DFT results

With rVV10, we obtain for TaS$_{2}$ in R$\bar{3}$m a computed E$_{gap}$ of 0.00 eV. Calculations on Zr$_{4}$AuHgC$_{2}$ in P$\bar{6}$m2 with PET-OMAD-S (machine-learned potential) yield a C$_{44}$ of 42.77 GPa, a Poisson's ratio (Voigt–Reuss–Hill average) of 0.309, a longitudinal sound velocity v$_{l}$ (polycrystalline) of 4.548 km s⁻¹, a v$_{t}$ (polycrystal) of 2.393 km s⁻¹ and a Debye temperature from elastic constants of 309.8 K.